Calculations on the (1 0 0) surface plane of YAgS2 (C2, no. 5) (t_film = 6.6 Å) with PET-OMAD-S+D3(BJ) (machine-learned potential) yield a surface energy γ of 0.9 J m-2.
Calculations on bromide of Millon's base (Hg2NBr) (P63/mmc, no. 194) with HSE yield a calculated widest band gap in the vicinity of the Fermi level of 2.061 eV and a calculated HOMO-LUMO gap of 2.061 eV.
Calculations on LaRhSiN (P4/nmm, no. 129) with PBEsol+DMFT yield a largest lasting magnetic moment of any d shell in the paramagnetic regime of 0.045 Bohr magnetons, a maximum instantaneous local moment of a d shell of 1.161 Bohr magnetons and a m*/m_band of 1.021.
With optB88-vdW, we obtain for a 2D sheet of MgTeMoO6 (P21212, no. 18) (2-layer stack) a CBM depth below vacuum of 5.1 eV.
Calculations on a Sb_P center (next to 3 Cu and 6 Mn) in La2Cu9Mn3P7 (P-6, no. 174) (sublattice concentration 1/14) with GGA-PBEsol (remark: not the ground state) yield a ΔE_sub of 1.4 eV.
With vdW-DF, we obtain for a film with its surfaces parallel to the (111) planes of La6In2N (thickness: approx. 12 Å, indexing: ordered cell, substitution: Tl for outermost In) an electronic density of states near the Fermi level (within about 0.2 eV) of 1.229 states/eV per atom.
Calculations on a Pt_Ir center in TiIrCoAl (F-43m, no. 216) (sublattice concentration 1/8) with r2SCAN+rVV10 (remark: doubtful: it includes the strain energy of another functional's geometry) yield a ΔE_sub of 0.0 eV.
With PET-OMAD-S (machine-learned potential), we obtain for Sc2In4Te5S3 (Pm, no. 6) (remark: doubtful: it includes the strain energy of another functional's geometry) a ΔHf of -0.7 eV per atom.